When gaseous [MgBr2]2 (name: magnesium dibromide dimer) is calculated with r2SCAN-D4//ωB97X-D3(BJ) (remark: this method's mean absolute error is over its lab check's limit), the vertical ionization energy is 9.38 eV. When the gas-phase reaction Cu(OEt) → Cu + OEt is calculated with a collision-limit estimate on ωB97M(2)//PBE0-D3(BJ) (remark: not checked against measurements), the log₁₀ of the upper-bound high-pressure-limit rate coefficient in s⁻¹ at 200 °C is -12.0, the log₁₀ of the upper-bound high-pressure-limit rate coefficient in s⁻¹ at 300 °C is -7.0 and the log₁₀ of the upper-bound high-pressure-limit rate coefficient in s⁻¹ at 400 °C is -3.5. We ran RPBE//r2SCAN+rVV10 on the reaction P2(g) → P2* (adsorption of a growth species) on 2×1-reconstructed clean Ge(001) (2.56 nm² cell) (remark: not checked against measurements) and found that its adsorption energy E_ads (negative if bound) is -1.42 eV. We ran HSE06 + Boltzmann transport with a constant mean free path on Cu5Sn2Te7 (C2) (r2SCAN structure, axes b < c < a) (remark: the same calculation in r2SCAN missed its lab check; without dispersion, so weakly bound layers or chains may lie too far apart) and found that its directionally averaged low-field Hall coefficient R_0 at T = 295 K is 17.5 ×10⁻¹⁰ m³/C. When the aqueous oxidation of the Ge-Si bond of Ge(SiH3)(OH)2-SiH3 (a cluster model of SiGe) by peracetic acid with HF (3 further explicit waters, etchant at 1 mol/L, its parts already together, multistep oxidation) is calculated with ωB97M-V/SMD//B3LYP-D4 (remark: this method missed its lab check; ωB97M-V's barriers for Ge and SiGe are far above those from measured etch rates), the contribution of the gas-phase electronic energy to Δ‡G at T = 25 °C is 30.4 kJ mol⁻¹, the continuum solvation contribution to the Gibbs energy of activation at 25 °C is -11.3 kJ mol⁻¹, the contribution of the zero-point energy change to the free energy of activation at 25 °C is 3.6 kJ mol⁻¹, the thermal enthalpy component of the free energy barrier at 25 °C is -1.1 kJ mol⁻¹ and the contribution of the entropy of activation to ΔG‡ at 25 °C (−TΔS‡) is 57.2 kJ mol⁻¹. When N adatom on the Al-terminated (100) surface of RuAl is calculated with rev-vdW-DF2 (remark: this method missed its lab check), the formation energy referenced to gas-phase NH3 and H2 is 0.23 eV. We ran optB88-vdW//r2SCAN+rVV10 on the reaction Hf(NMe2)4 → Hf(NMe2)3* + NMe2* (Hf(NMe2)4 = tetrakis(dimethylamido)hafnium) at a full inhibitor layer of acetylacetone (enol) (bound by Hacac → C5H7O2* + ½ H2; 3.3 per nm²) on clean Mo(110) surface (1.54 nm² cell) (remark: not checked against measurements; from a constrained structure, not a true saddle; the inhibitors move aside, over an unknown barrier) and found that its ΔE_TS (vs. separated reactants) is 4.15 eV, its activation barrier from the adsorbed state is 5.08 eV and its ΔE_TS, inhibited minus uninhibited surface, each at its best site is 6.90 eV. When O-precovered Ru(0001) (3.9 O per nm²) with adsorbed RuF (1.02 nm² cell) is calculated with RPBE//rev-vdW-DF2 (remark: the same calculation in rev-vdW-DF2 missed its lab check on clean surfaces), the E_form (ref. Ru(s), HF(g), H2(g)) is 0.96 eV and the adsorption energy difference from the bare surface (positive if weaker) is 0.69 eV.